Crystal, Case, Functional, Remark, Result
elementary step cyclo-CH(O)CHCHCHCH* → (Cp)* + O* over Ir(111), -, non-spin-polarized r2SCAN+rVV10//rev-vdW-DF2, the same calculation in rev-vdW-DF2 missed its lab check; these minima needn't be the lowest, forward barrier from the local minimum just before the transition state 1.058 eV; reverse barrier from the local minimum just after the transition state 1.550 eV
reaction Ru(acac)(CO)2* → Ru(acac)(CO)* + CO* on Al-terminated RuAl(100), acac: acetylacetonate, harmonic transition-state theory on rev-vdW-DF2, this method missed its lab check on barriers, "log10 of the forward rate constant in s⁻¹ (200 °C) -3.6; log10 of the forward rate constant in s⁻¹ (300 °C) -0.6; log10 of the forward rate constant in s⁻¹ (400 °C) 1.5; log10 of the backward rate constant in s⁻¹ (300 °C, per site at unit coverages) 6.6"